Task: estimate the r2SCAN meta-GGA result for orthorhombic Ba2CaAlSn2 in Ibam, No. 72.
Answer: average imaginary part of the interband relative permittivity (800–2500 nm) 13

Task: estimate the r2SCAN+rVV10 result for cubic La3SnN in Pm-3m, No. 221.
Answer: La-5d N(EF) per eV per La atom 0.77, La-4f N(EF) per eV per La atom 0.12, Sn-5s N(EF) per eV per Sn atom 0.012, Sn-5p N(EF) per eV per Sn atom 0.23 and N-2p N(EF) per eV per N atom 0.054